DFT results

## NaAgF6 (R-3), +2% uniaxial strain along [1-100]
r2SCAN results
static relative permittivity: 4.1

## K₂PdTe₂ (Immm)
PBEsol results
remark: doubtful
static relative permittivity: 12.1

## LuTaSe4 (P2/c)
r²SCAN+D3(BJ) results
remark: doubtful
static relative permittivity: 25.5

## Hf₃Ge₃N₈ (R-3m)
r²SCAN+D3(BJ) results
static relative permittivity: 23.4

## BaRaCaTeO6 (F-43m)
r2SCAN results
static relative permittivity: 16.3

## Rb₃HCl₂ (P-3m1)
PBEsol results
static relative permittivity: 6.4

## Si₂CN₄ (Aea2), shear strain of +1.5% between the [001] and [100] directions
r2SCAN results
static relative permittivity: 6.3

## SrCaMgTeO₆ (Cm)
r2SCAN results
static relative permittivity: 21.9

## ordered KIn₀.₅Ga₀.₅H₂ (Amm2)
PBEsol results
remark: doubtful
static relative permittivity: 9.9

## ordered BaTe₀.₂₅Se₀.₇₅ (R-3m)
PBEsol results
static relative permittivity: 13.7

## K2LiSb (F-43m)
PBEsol results
remark: doubtful
static relative permittivity: 15.1

## Na₂GeMoN₄ (I-4), ε_[001] = -1.6%, uniaxial
PBEsol results
static relative permittivity: 13.4

## BaSrCdB₂O₆ (Cm)
r²SCAN+D3(BJ) results
static relative permittivity: 11.6

## Li2AcBS4 (I-42m)
PBEsol results
static relative permittivity: 11.3

## Cs3KAu2AsP (Pm), +2% biaxial strain in the (001) plane, other dimensions held
r2SCAN results
remark: doubtful
static relative permittivity: 15.0

## RbLiGeF₆ (P312), in the unit cell of CsLiGeF₆
r²SCAN+D3(BJ)-ATM results
static relative permittivity: 5.9

## SrZrO3 (Pnma), +2.25% shear strain between [010] and [100]
PBEsol results
static relative permittivity: 37.7
measured: unstrained SrZrO3 (perovskite, Pnma): static permittivity 30 (ceramic)

## Ga₃ScO₆ (R-3)
r2SCAN results
static relative permittivity: 46.3

## BAl2N3 (Imm2)
PBEsol results
static relative permittivity: 10.7

## Al3PAs2 (I-4m2)
PBEsol results
static relative permittivity: 11.2

## SrZrSi2O7 (C2), +1% biaxial strain in the (001) plane
r2SCAN results
static relative permittivity: 12.2

## CdHOF (Pmn2₁)
PBEsol results
static relative permittivity: 8.3

## La2C2SO (Cm)
r2SCAN results
static relative permittivity: 19.7

## ordered Hf₀.₅Zr₀.₅GeO₄ (Cm), under an applied pressure of 15 GPa
r2SCAN results
static relative permittivity: 11.0

## GaAsS₄ (I-4), under an applied pressure of 1.5 GPa
r2SCAN results
static relative permittivity: 8.7

## TaCoGe (F-43m)
r2SCAN results
static relative permittivity: 27.5

## ordered MgS₀.₂₅Se₀.₂₅Te₀.₅ (Amm2)
PBEsol results
static relative permittivity: 7.7

## Hf₂CN₄ (P-3m1)
PBEsol results
static relative permittivity: 18.0

## BeAg₂GeS₄ (I-4), shear strain of +1.12% between the [110] and [001] directions
PBEsol results
static relative permittivity: 10.2

## CsNO2 (C2)
PBEsol results
static relative permittivity: 5.6

## Bi₂In₂S₅O (P1)
PBEsol results
static relative permittivity: 39.1

## PbB2SnO6 (R-3), +1% uniaxial strain along [0001]
r2SCAN results
static relative permittivity: 14.6